r²SCAN run on SnGe5C2 (space group Cm, No. 8), P_C (next to 4 Ge), 1 in every 8 substituted finished: near-Fermi-level density of states (DOS, window half-width ≈ 0.4 eV) = 0.116 states/eV per atom
r²SCAN run on CaMnAsH (space group P4/nmm, No. 129), neutral V_Ca, 32 atoms/cell finished: near-Fermi-level density of states (DOS, window half-width ≈ 0.4 eV) = 0.401 states/eV per atom, spin polarization near the Fermi level = -4.52 %, net spin magnetisation per cell = 33.58 μB, maximum site-projected spin moment = 4.109 μB
HSE12 run on NbMo2SSe5, neutral V_Se (site 1 of 5) in a sheet, 27 atoms/cell finished: near-Fermi-level density of states (DOS, window half-width ≈ 0.4 eV) = 0.202 states/eV per atom
HSE run on Zr2V3Al (space group R-3m, No. 166), Zn_Al, 1 in every 4 substituted (remark: doubtful: the cell isn't fully relaxed) finished: near-Fermi-level density of states (DOS, window half-width ≈ 0.4 eV) = 1.072 states/eV per atom